Simulation summary

r²SCAN molecular dynamics predicts that the recoil ejection of Zr from the surface of hydroxylated monoclinic ZrO2(-111), with 4.5 bridging OH per nm² (kick along the outward normal to the Zr atom, which has 6 Zr-O bonds to the surface and lies 2.05 Å below the highest atom, 1.33 nm² cell at 0 K) (remark: not checked against measurements; the free atom's calculated spin isn't the real one's) has an estimated kinetic energy of outward center-of-mass motion of escaped ZrO<sub>2</sub> for a recoil of 24.27 eV of 1.07 eV, an estimated kinetic energy of outward center-of-mass motion of escaped ZrO<sub>2</sub> for a recoil of 26.88 eV of 3.09 eV and an estimated kinetic energy of outward center-of-mass motion of escaped ZrO<sub>2</sub> for a recoil of 33.11 eV of 8.07 eV.